Simulation summary

Calculations on a Ga atom (bonded to 5 O; to 6 O without the defect; 2.45 Å from the defect) at an O vacancy holding one H (charge -1; as H on metal; the missing O was bonded to 1 In, 2 Ga and 1 Zn; nearest metals Zn at 1.8 Å, Ga at 2.2 Å, Ga at 2.4 Å, In at 2.5 Å and Ga at 2.9 Å) in amorphous-phase InGaZnO4 with r2SCAN meta-GGA (remark: such values missed their lab check; a learned potential made the glass; it may ionize in a larger cell; metals trap two of the electrons, and in HSE06 such forms are almost never as stable as charge +1; includes a lasting rearrangement of the glass) yield a quadrupole coupling C_Q of ⁷¹Ga of 27.8 MHz and a field-gradient asymmetry η of 0.38.